DFT results

Task: estimate the VASP (HSE06 single points, Freysoldt) result for threefold vacancy beside La in HfO2 at Δμ(O) = −3 eV.
Answer: depth of the first electron 1.97 eV, relaxation energy of the first electron 1.05 eV, correlation energy U 0.985 eV and binding energy 1.15 eV